First-principles data

According to r²SCAN, TiNb2Cr (P4/mmm) (on the lattice of TiV2Cr) has a mean nearest-neighbour distance of 2.580 Å and a mean distance d_avg of the 13 nearest atoms from the Nb site of 2.740 Å.

At the HSE06+D3 level, C3IN (P21/m) (on the lattice of C3BrN) shows a mean nearest-neighbour distance of 1.341 Å and an average distance from the I site to its first coordination shell of 1.966 Å.

According to GGA-PBEsol, Ba2Li3Ge (R-3m) (in the Ba2Mg3Ge lattice) has a mean nearest-neighbour distance of 3.255 Å and a mean distance d_avg of the 6 nearest atoms from the Li site of 3.104 Å.

At the r²SCAN level, In2O (P63mc) (on the lattice of Sc2O) shows a mean nearest-neighbour distance of 2.320 Å and a mean distance d_avg of the 3 nearest atoms from the In site of 2.353 Å.

At the r²SCAN level, SrSc2O4 (Ama2) ((010) biaxial strain, ε∥ = +1%, ε⊥ = 0) shows a mean nearest-neighbour distance of 2.039 Å, a shortest Sr–X distance (X in the first shell) of 2.448 Å and a longest Sr–X distance (X = first-shell neighbor) of 2.775 Å.

At the r²SCAN level, Hf2NbSi (P4/mmm) (in the Hf2NbGa lattice) shows a mean nearest-neighbour distance of 2.900 Å and a mean distance d_avg of the 14 nearest atoms from the Si site of 3.089 Å.

According to r²SCAN, TiNbMoSi5 (P4/mmm) (on the lattice of TiNbMoAl5) has a mean nearest-neighbour distance of 2.769 Å and a mean distance d_avg of the 12 nearest atoms from the Si site of 2.823 Å.

At the HSE level, MnZn3Te4 (P-42m) ((110) biaxial strain, ε∥ = +1.6%, ε⊥ = 0) shows a mean nearest-neighbour distance of 2.703 Å, a shortest Zn–X distance (X in the first shell) of 2.694 Å and a longest Zn–X distance (X = first-shell neighbor) of 2.706 Å.

According to r²SCAN, geikielite (MgTiO3) (R-3) (ε = -4.5% along [0001], all other strain components zero) has a mean nearest-neighbour distance of 1.893 Å, a shortest Mg–X distance (X in the first shell) of 2.006 Å and a longest Mg–X distance (X = first-shell neighbor) of 2.108 Å.

At the r²SCAN level, ScSF (P4/nmm) (in the YSF lattice) shows a mean nearest-neighbour distance of 2.562 Å and a mean distance d_avg of the 4 nearest atoms from the Sc site of 2.433 Å.

According to r²SCAN, V6Pd2CuAu (Amm2) (ε = -3% along [001], all other strain components zero) has a mean nearest-neighbour distance of 2.552 Å, a shortest Cu–X distance (X in the first shell) of 2.612 Å and a longest Cu–X distance (X = first-shell neighbor) of 3.098 Å.

According to r²SCAN, VMo3 (Fm-3m) (in the NbMo3 lattice) has a mean nearest-neighbour distance of 2.757 Å and a mean distance d_avg of the 8 nearest atoms from the V site of 2.757 Å.

At the r²SCAN level, Al3As2Sb (Imm2) ((010) biaxial strain, ε∥ = +4.5%, ε⊥ = 0) shows a mean nearest-neighbour distance of 2.552 Å, a shortest Sb–X distance (X in the first shell) of 2.716 Å and a longest Sb–X distance (X = first-shell neighbor) of 2.717 Å.

At the GGA-PBEsol level, LaMn2Sb2 (P-3m1) shows a mean nearest-neighbour distance of 2.721 Å and a length of lattice vector a of 4.428 Å.

At the r²SCAN level, MgZnCuInS4 (I-4) (sheared by +6.75% between the [001] and [110] axes) shows a mean nearest-neighbour distance of 2.352 Å, a shortest S–X distance (X in the first shell) of 2.310 Å and a longest S–X distance (X = first-shell neighbor) of 2.495 Å.

At the r²SCAN+D3(BJ) level, ZrTi2S3Se3 (P3m1) (on the lattice of ZrSn2S3Se3) shows a mean nearest-neighbour distance of 2.569 Å and a mean distance d_avg of the 6 nearest atoms from the Ti site of 2.576 Å.

At the r²SCAN level, ordered Ti0.5Zr0.5B (Amm2) (in the TiTaB2 lattice) shows a mean nearest-neighbour distance of 2.084 Å and a mean distance d_avg of the 7 nearest atoms from the Zr site of 2.430 Å.

According to r²SCAN, BaPtCd3 (I4mm) (in the BaPtIn3 lattice) has a mean nearest-neighbour distance of 2.917 Å and an average distance from the Cd site to its first coordination shell of 2.857 Å.

According to r²SCAN, B3P2Bi (P3m1) (in the B3P2Sb lattice) has a mean nearest-neighbour distance of 1.998 Å and a mean distance d_avg of the 4 nearest atoms from the Bi site of 2.219 Å.

At the r²SCAN level, OsGaIn (I4mm) (in the OsGaAl lattice) shows a mean nearest-neighbour distance of 2.590 Å and a mean distance d_avg of the 10 nearest atoms from the In site of 2.672 Å.

At the r²SCAN level, NaBiHf2O6 (R3) (ε = +3% along [11-20], all other strain components zero) shows a mean nearest-neighbour distance of 2.119 Å, a shortest Na–X distance (X in the first shell) of 2.526 Å and a longest Na–X distance (X = first-shell neighbor) of 2.638 Å.

According to r²SCAN, VRuPt2 (P4/mmm) (in the VFePt2 lattice) has a mean nearest-neighbour distance of 2.710 Å and a mean distance d_avg of the 12 nearest atoms from the Ru site of 2.714 Å.

At the r²SCAN level, HfZrMoCo (P4mm) (in the HfZrMoRh lattice) shows a mean nearest-neighbour distance of 2.838 Å and a mean distance d_avg of the 8 nearest atoms from the Co site of 2.834 Å.

According to r²SCAN, Zr6InGa2N3 (C2/m) (in the Zr6AlGa2N3 lattice) has a mean nearest-neighbour distance of 2.421 Å and a mean distance d_avg of the 12 nearest atoms from the In site of 3.110 Å.

At the r²SCAN level, SrTiSb (I4/mmm) ((110) biaxial strain, ε∥ = +1%, ε⊥ = 0) shows a mean nearest-neighbour distance of 3.034 Å, a shortest Sb–X distance (X in the first shell) of 2.921 Å and a longest Sb–X distance (X = first-shell neighbor) of 3.289 Å.

According to r²SCAN, MnCo2Zn4 (R-3m) (on the lattice of MnCo2Al4) (remark: doubtful: the cells may differ in a second way, such as a distortion that only some of them made, so their differences needn't come from the stated change) has a mean nearest-neighbour distance of 2.473 Å and an average distance from the Zn site to its first coordination shell of 2.653 Å.

At the r²SCAN level, BaAu2B2 (I4/mmm) (in the BaRh2B2 lattice) shows a mean nearest-neighbour distance of 2.450 Å and a mean distance d_avg of the 4 nearest atoms from the Au site of 2.242 Å.

At the r²SCAN level, Zr6WPt (I4/mmm) (on the lattice of Nb6WPt) shows a mean nearest-neighbour distance of 2.789 Å and an average distance from the Zr site to its first coordination shell of 2.929 Å.

At the r²SCAN level, ScCu4Ga (Cmmm) (in the YCu4Ga lattice) shows a mean nearest-neighbour distance of 2.569 Å and a mean distance d_avg of the 18 nearest atoms from the Sc site of 3.132 Å.

According to HSE, Cd2SnO4 (Pbam) (sheared by +1.2% between the [001] and [010] axes) has a mean nearest-neighbour distance of 2.122 Å, a shortest Sn–X distance (X in the first shell) of 2.047 Å and a longest Sn–X distance (X = first-shell neighbor) of 2.101 Å.

According to HSE, CdTiSeO6 (P312) (in the CdTiTeO6 lattice) has a mean nearest-neighbour distance of 1.897 Å and a mean distance d_avg of the 6 nearest atoms from the Se site of 1.811 Å.

According to r²SCAN, LaHfCu2 (P4/mmm) (in the LaHfRh2 lattice) has a mean nearest-neighbour distance of 2.847 Å and a mean distance d_avg of the 13 nearest atoms from the Cu site of 3.060 Å.